Simulation summary

We ran r2SCAN+rVV10 on C8H16Cl5NbO2 (space group P-1) and found that its hole mass (at 25° from the normal to the ac plane) is 3.5 m_e, its hole mass (at 8° from [011]) is 8.9 m_e and its hole mass (at 13° from a) is 30 m_e.
When LiEu$_{2}$AlC$_{4}$N$_{8}$ (space group C2/c) is calculated with r²SCAN, the hole mass (along [101]) is 18 m_e.
When PuUBa$_{2}$S$_{6}$ (space group P2$_{1}$/c) is calculated with r2SCAN+rVV10, the hole mass (at 16° from the normal to the bc plane) is 4.1 m_e, the hole mass (along b) is 8.5 m_e and the hole mass (at 16° from c) is 14 m_e.
When MgCu$_{6}$La$_{4}$S$_{10}$ (space group P$\bar{1}$) is calculated with r²SCAN, the hole mass (at 7° from [111]) is 0.98 m_e, the hole mass (at 17° from [1−10]) is 1.9 m_e and the hole mass (at 25° from [10−1]) is 2.0 m_e.